Calculated properties

Task: estimate the RPBE result for the (001) surface of Ca9W2O9 in P4/nmm.
Answer: *H2O adsorption energy ΔE from RPBE -0.77 eV

Q: What does RPBE give for the (01-12) surface of NiRhO3 in R3c (slab: large)?
A: The *H2O adsorption energy ΔE from RPBE is -0.75 eV, the *NH3 adsorption energy ΔE from RPBE is -1.21 eV and the RPBE adsorption energy difference (H2O minus NH3) is 0.46 eV.

Q: What does RPBE give for the (001) surface of La6PtI10 in P-1 (remark: relaxed again to a volume 19% larger than its try's)?
A: The *H2O adsorption energy ΔE from RPBE is -0.46 eV.

Q: What does RPBE give for Cu15Sb4BTe20 in I-4 (slab: large)?
A: The *H2O adsorption energy ΔE from RPBE is -0.07 eV.